Simulation summary

Q: What does r2SCAN give for the neutral Ti_Au defect (next to 2 Au, 2 Ti and 8 Zn) in TiAu2Zn2 [Cmcm] (30-atom cell)?
A: The density of electronic states g(E) within roughly 0.4 eV on either side of the Fermi level is 0.551 states/eV per atom.

Task: estimate the r2SCAN result for the neutral V_Sn defect in ZrPdNiSn [F-43m] (32-atom cell, from the pure elements).
Answer: E_form 2.30 eV

Task: estimate the PBEsol result for HfMoN2 [P-6m2].
Answer: stiffness matrix element C13 175.5 GPa, stiffness matrix element C33 661.5 GPa, stiffness matrix element C44 193.8 GPa, polycrystalline Poisson's ratio ν (Hill average) 0.241, longitudinal sound velocity v_l (polycrystalline) 6.995 km s⁻¹ and transverse wave speed c_T in a polycrystalline solid 4.086 km s⁻¹

Task: estimate the OFR2 result for TaMoRuPt [Pmmm].
Answer: density of electronic states g(E) within roughly 0.4 eV on either side of the Fermi level 0.756 states/eV per atom

Q: What does PBEsol give for Pd8ZnIn2 [C2/m]?
A: The V/N is 15.3 Å3/atom.

Q: What does PBEsol+D3(BJ) give for the BaMgH4(110) surface [Cmcm] (11.8 Å film)?
A: The E_vac − E_CBM is 1.22 eV.

Task: estimate the r2SCAN result for the Ti5Ru(10-10) surface [P63/mmc] (9.4 Å film).
Answer: average nearest-neighbor distance 2.565 Å, separation of the film's two opposite outermost atomic planes 7.967 Å and closest atom–atom distance 2.453 Å

Task: estimate the PET-OMat-S (machine-learned potential) result for Ni5Zn2As [I4/mmm].
Answer: stiffness matrix element C44 81.30 GPa, polycrystalline Poisson's ratio ν (Hill average) 0.335, longitudinal sound velocity v_l (polycrystalline) 5.243 km s⁻¹, transverse wave speed c_T in a polycrystalline solid 2.613 km s⁻¹ and Θ_D (elastic) 383.9 K